DFT results

r²SCAN shifted to the HSE06 gap gives monoclinic CrTiVS4 [Cm] a refractive index at 589 nm (along b) of 2.09, a refractive index at 589 nm (at 20° from c) of 3.53 and a refractive index at 589 nm (at 47° from a) of 4.70.